Calculated properties

When trigonal CdMnTeO6 in P-31c is calculated with r2SCAN+U, the mean electron mass is 2.50 m_e. When triclinic Ba(AsF6)2 in P1 is calculated with r2SCAN+rVV10, the mean electron mass is 0.97 m_e. We ran r2SCAN+rVV10 on rhombohedral In4SnSe8 in R3m and found that its mean electron mass is 0.09 m_e. We ran r2SCAN+rVV10 on monoclinic CsCl4F in C2/m and found that its mean electron mass is 0.65 m_e. When monoclinic C4H8N2O3 in P21/c is calculated with r2SCAN+rVV10, the mean electron mass is 2.40 m_e. When monoclinic K2WCl2F4 in C2/m is calculated with r2SCAN+U, the mean electron mass is 14.00 m_e. When orthorhombic Li8As2Po in Immm is calculated with DFT (r2SCAN), the mean electron mass is 0.38 m_e. We ran DFT (r2SCAN) on monoclinic CsPuF3 in C2/m and found that its mean electron mass is 37.00 m_e. We ran DFT (r2SCAN) on monoclinic LiMgAl3H12 in P21/c and found that its mean electron mass is 1.50 m_e. When monoclinic SrAl2O4 in C2 is calculated with DFT (r2SCAN), the mean electron mass is 0.44 m_e. We ran DFT (r2SCAN) on Li3NdTb2Se6 in C2/m and found that its mean electron mass is 0.45 m_e. We ran r2SCAN+U on NaTiSi2O6 in P-1 and found that its mean electron mass is 19.00 m_e. When tetragonal Tl2NiCrF6 in I4/mmm is calculated with r2SCAN+U, the mean electron mass is 0.66 m_e. We ran r2SCAN+rVV10 on trigonal S in P3221 and found that its mean electron mass is 0.76 m_e. When tetragonal NH4CsCl2 in I41/amd is calculated with DFT (r2SCAN), the mean electron mass is 0.46 m_e. When monoclinic IrBrCl2 in C2/m is calculated with r2SCAN+rVV10, the mean electron mass is 1.90 m_e. When CsTlFe2I8 in P-3 is calculated with r2SCAN+U+rVV10, the mean electron mass is 14.00 m_e. We ran r2SCAN+rVV10 on rhombohedral KAg2YBr6 in R3 and found that its mean electron mass is 0.38 m_e. We ran r2SCAN+U+rVV10 on trigonal CsBiVCl6 in P312 and found that its mean electron mass is 5.20 m_e. When hexagonal K6InTe4Cl in P63mc is calculated with r2SCAN+rVV10, the mean electron mass is 0.40 m_e. We ran r2SCAN+U on double perovskite Bi2FeCrO6 and found that its mean electron mass is 8.70 m_e. When jeppeite (K2Ti6O13) in C2/m is calculated with DFT (r2SCAN), the mean electron mass is 7.70 m_e. We ran r2SCAN+rVV10 on C3H5F5O2S in P21/c and found that its mean electron mass is 3.40 m_e. When rhombohedral AgAsP2Se6 in R-3 is calculated with r2SCAN+rVV10, the mean electron mass is 1.10 m_e. When Fe2GaO4 in C2/c is calculated with r2SCAN+U, the mean electron mass is 10.00 m_e. We ran DFT (r2SCAN) on Ca5V3O12Cl apatite and found that its mean electron mass is 13.00 m_e. When rhombohedral K4ScPu3Te8 in R-3m is calculated with r2SCAN+rVV10, the mean electron mass is 11.00 m_e. When BaSnS3 in Cmcm is calculated with r2SCAN+rVV10, the mean electron mass is 0.22 m_e. When monoclinic BaTi(PO4)2 in C2/m is calculated with DFT (r2SCAN), the mean electron mass is 3.20 m_e. We ran DFT (r2SCAN) on trigonal BaNbVO6 in P3 and found that its mean electron mass is 13.00 m_e. When K2Ni3S4 in Fddd is calculated with DFT (r2SCAN), the mean electron mass is 1.40 m_e. We ran DFT (r2SCAN) on rhombohedral NpZr3N6 in R-3 and found that its mean electron mass is 0.97 m_e.